Formula; Space group; System; Theory; Result
α-NaFeO2; R-3m; temperature: 300; r2SCAN+U; "four-phonon scattering fraction for heat-carrying modes at 300 K from the Boltzmann transport equation with r2SCAN+U 6.8 %; Λ_50 (r2SCAN+U phonon BTE, 300 K) 20.0 nm"
CuPd4O5; C2/c; temperature: 300; r2SCAN+U; "four-phonon scattering fraction for heat-carrying modes at 300 K from the Boltzmann transport equation with r2SCAN+U 8.1 %; Λ_50 (r2SCAN+U phonon BTE, 300 K) 158.3 nm; enhancement of lattice thermal conductivity by isotopic purification at 300 K (r2SCAN+U) 8.4 %"
CsNaV2Si4O12; C2/m; temperature: 300; r2SCAN+U; "four-phonon scattering fraction for heat-carrying modes at 300 K from the Boltzmann transport equation with r2SCAN+U 5.5 %; Λ_50 (r2SCAN+U phonon BTE, 300 K) 17.9 nm"
Ni2(AsO4)F; Cc; temperature: 300; r2SCAN+U; "four-phonon scattering fraction for heat-carrying modes at 300 K from the Boltzmann transport equation with r2SCAN+U 6.4 %; Λ_50 (r2SCAN+U phonon BTE, 300 K) 55.0 nm"
NdCr19O48; R3; temperature: 300; r2SCAN+U; "four-phonon scattering fraction for heat-carrying modes at 300 K from the Boltzmann transport equation with r2SCAN+U 20.0 %; Λ_50 (r2SCAN+U phonon BTE, 300 K) 27.6 nm"
CdMn7In16O32; P-43m; temperature: 300, grain: 50; r2SCAN+U; "four-phonon scattering fraction for heat-carrying modes at 300 K from the Boltzmann transport equation with r2SCAN+U 3.9 %; Λ_50 (r2SCAN+U phonon BTE, 300 K) 261.7 nm; proportion of r2SCAN+U κ_lat remaining with grain-boundary scattering in 50 nm grains at 300 K 26 %"
GaMoO3; P6_3/mmc; temperature: 300; r2SCAN+U; "four-phonon scattering fraction for heat-carrying modes at 300 K from the Boltzmann transport equation with r2SCAN+U 7.8 %; Λ_50 (r2SCAN+U phonon BTE, 300 K) 216.1 nm"
PbCu2WO6; Pbca; temperature: 300; r2SCAN+U; "four-phonon scattering fraction for heat-carrying modes at 300 K from the Boltzmann transport equation with r2SCAN+U 18.0 %; Λ_50 (r2SCAN+U phonon BTE, 300 K) 3.7 nm"
PbCu2MoO6; Pbca; temperature: 300; r2SCAN+U; "four-phonon scattering fraction for heat-carrying modes at 300 K from the Boltzmann transport equation with r2SCAN+U 15.4 %; Λ_50 (r2SCAN+U phonon BTE, 300 K) 5.9 nm"
NiGe(BO3)2; R-3; temperature: 300; r2SCAN+U; "four-phonon scattering fraction for heat-carrying modes at 300 K from the Boltzmann transport equation with r2SCAN+U 2.9 %; Λ_50 (r2SCAN+U phonon BTE, 300 K) 56.1 nm; enhancement of lattice thermal conductivity by isotopic purification at 300 K (r2SCAN+U) 3.6 %"
CuPd3O4; Pmna; temperature: 300; r2SCAN+U; "four-phonon scattering fraction for heat-carrying modes at 300 K from the Boltzmann transport equation with r2SCAN+U 8.9 %; Λ_50 (r2SCAN+U phonon BTE, 300 K) 170.0 nm; enhancement of lattice thermal conductivity by isotopic purification at 300 K (r2SCAN+U) 8.9 %"
Zn3MnO4; P-43m; temperature: 300; r2SCAN+U; "four-phonon scattering fraction for heat-carrying modes at 300 K from the Boltzmann transport equation with r2SCAN+U 15.6 %; Λ_50 (r2SCAN+U phonon BTE, 300 K) 97.6 nm; enhancement of lattice thermal conductivity by isotopic purification at 300 K (r2SCAN+U) 6.6 %"
Y2Ni2O7; Fd-3m; -; r2SCAN+U; four-phonon scattering fraction for heat-carrying modes at 300 K from the Boltzmann transport equation with r2SCAN+U 11.4 %
Fe3O2F4; P4_2/mnm; temperature: 300, grain: 50; r2SCAN+U; "four-phonon scattering fraction for heat-carrying modes at 300 K from the Boltzmann transport equation with r2SCAN+U 6.8 %; Λ_50 (r2SCAN+U phonon BTE, 300 K) 21.1 nm; proportion of r2SCAN+U κ_lat remaining with grain-boundary scattering in 50 nm grains at 300 K 64 %"
Lu3BiMo2O12; P2; -; r2SCAN+U; four-phonon scattering fraction for heat-carrying modes at 300 K from the Boltzmann transport equation with r2SCAN+U 13.3 %
Zn4MnO5; I-4m2; temperature: 300; r2SCAN+U; "four-phonon scattering fraction for heat-carrying modes at 300 K from the Boltzmann transport equation with r2SCAN+U 18.3 %; Λ_50 (r2SCAN+U phonon BTE, 300 K) 92.9 nm; enhancement of lattice thermal conductivity by isotopic purification at 300 K (r2SCAN+U) 6.4 %"
AlW(BO3)2; R-3; temperature: 300, grain: 20; r2SCAN+U; "four-phonon scattering fraction for heat-carrying modes at 300 K from the Boltzmann transport equation with r2SCAN+U 2.0 %; Λ_50 (r2SCAN+U phonon BTE, 300 K) 114.6 nm"
Co2VO4; P4_1; temperature: 300; r2SCAN+U; "four-phonon scattering fraction for heat-carrying modes at 300 K from the Boltzmann transport equation with r2SCAN+U 4.3 %; Λ_50 (r2SCAN+U phonon BTE, 300 K) 112.1 nm"
Na5NiO4; Pbca; temperature: 300; r2SCAN+U; "four-phonon scattering fraction for heat-carrying modes at 300 K from the Boltzmann transport equation with r2SCAN+U 8.0 %; Λ_50 (r2SCAN+U phonon BTE, 300 K) 18.9 nm"
Cu8ZnCoTa6O24; R3; temperature: 300; r2SCAN+U; "four-phonon scattering fraction for heat-carrying modes at 300 K from the Boltzmann transport equation with r2SCAN+U 10.1 %; Λ_50 (r2SCAN+U phonon BTE, 300 K) 21.6 nm"
Sr8Mn7O22; Cmce; temperature: 300; r2SCAN+U; "four-phonon scattering fraction for heat-carrying modes at 300 K from the Boltzmann transport equation with r2SCAN+U 10.3 %; Λ_50 (r2SCAN+U phonon BTE, 300 K) 5.9 nm"
CaCo6O12; C2/m; temperature: 300; r2SCAN+U; "four-phonon scattering fraction for heat-carrying modes at 300 K from the Boltzmann transport equation with r2SCAN+U 5.2 %; Λ_50 (r2SCAN+U phonon BTE, 300 K) 46.3 nm"
MgMoO4; I4_132; temperature: 300; r2SCAN+U; four-phonon scattering fraction for heat-carrying modes at 300 K from the Boltzmann transport equation with r2SCAN+U 6.1 %
LiCuO2; C2/m; -; r2SCAN+U; four-phonon scattering fraction for heat-carrying modes at 300 K from the Boltzmann transport equation with r2SCAN+U 15.1 %